GeC3Si4O16 [C2] by PBE (remark: doubtful) → direction-averaged hole mass m_h (harmonic mean) 5.977 mₑ
ordered Zr0.5Ti0.5S [P4mm] by PET-OMat-S (machine-learned potential) → lowest optical phonon frequency at Γ (imaginary shown as negative) 29.61 1/cm
MnPd2Li [Fm-3m], (110)-oriented surface, 8.5 Å thick film by r2SCAN (remark: doubtful: it includes the strain energy of another functional's geometry) → surface energy σ 1.31 J/m^2
ordered GaSe0.625S0.375, freestanding sheet by r2SCAN → E_vac − E_VBM 6.19 eV
Ti4Al3Si4Ge [C2] by PBEsol → density of electronic states g(E) within roughly 0.4 eV on either side of the Fermi level 0.648 states/eV per atom, excess enthalpy over a mechanical mixture of Fdd2 TiSiGe and Fdd2 TiAlSi -11.71 meV atom⁻¹
TiMo2ReS8 [Pmm2], v_S^{0} center (next to 1 Mo and 2 Ti), relative to the pure elements, supercell of 24 atoms by PBE+D3(BJ) → ΔE_f 2.57 eV
Hf2ZrS6 [C2/m], freestanding sheet, 1L by vdW-DF-C09 → EA 5.27 eV
ordered GaP0.5As0.5 [Cm], v_P^{0} center (site 1 of 2), relative to the pure elements, supercell of 32 atoms by r2SCAN+D3(BJ)-ATM+SOC (remark: doubtful: it includes the strain energy of another functional's geometry) → ΔE_f 3.93 eV
YPtBi [F-43m], (110) surface, 4.8 Å film by r2SCAN (remark: doubtful: the gap is so narrow that the bands may be crossed or inverted) → theoretical minimum direct band gap 0.088 eV
α-Sn [Fd-3m], (311) surface, 11.8 Å film, hydrogen-capped by PW91 → surface formation energy with respect to the bulk and H2 molecules 0.463 J/m^2
ScTaO4 [C2/m], (001)-oriented surface, 6.5 Å thick film by PBE (remark: doubtful: it includes the strain energy of another functional's geometry) → surface energy σ 0.49 J/m^2
Mg2GeSiN4 [Pc], neutral Ge-on-Mg antisite (site 2 of 2), 32-atom cell by r2SCAN → theoretical maximum bandgap in the neighbourhood of the Fermi energy 2.076 eV, theoretical ε(lowest unoccupied) − ε(highest occupied) 2.076 eV